Simulation summary

Calculations on an N atom (in C4H12N2Sn; bonded to 2 C and Sn) of the adsorbed product of the step O-H* + O-Sn(NMe2)3* → (O)2Sn(NMe2)2* + HNMe2 (earlier: Sn(NMe2)4 binds at O-H and loses NMe2 as HNMe2) on hydroxylated monoclinic HfO2(-111) surface (2.3 terminal OH/nm², 2.3 bridging OH/nm²) (adsorbed at a surface density of 0.76 × 10¹⁴ per cm²) with r2SCAN ΔSCF on r2SCAN+rVV10 geometries (remark: its lab check passed, but had no case like this; the product may have lower forms) yield a binding energy Eb of the nitrogen 1s level with respect to the vacuum level of the surface without adsorbates (calibrated to one measured line) of 403.55 eV. With transition-state theory on HSE06-D3(BJ)//r2SCAN+rVV10 with a CCSD(T) cluster correction, we obtain for the etch step (*O)3SiF + CF2(g) → (*O)2SiF-CF2-*O (CF2 inserting into the Si-O back bond) on amorphous SiO2 with 4.1 F per nm² (at a site with one Si that starts bonded to F at 1.56, O at 1.61, O at 1.62 and O at 1.64 Å, whose 1.62 Å bond breaks, 1.45 nm² cell) (remark: r2SCAN+rVV10 missed its lab check on barriers; one patch of a glass that a learned potential made; one site of one small amorphous model; the surface is metastable, as it has a lower form) a common logarithm of the rate in s⁻¹ per empty site for crossing the barrier from the gas at 1 Torr and 25 °C of -13.0, a common logarithm of the rate in s⁻¹ per empty site for crossing the barrier from the gas at 1 Torr and 250 °C of -7.0, a common logarithm of the rate in s⁻¹ per empty site for crossing the barrier from the gas at 1 Torr and 600 °C of -3.7, a log10 of the elementary-step rate constant in s⁻¹ from the adsorbed state at T = 25 °C of -6.1 and a log10 of the elementary-step rate constant in s⁻¹ from the adsorbed state at T = 250 °C of 1.2.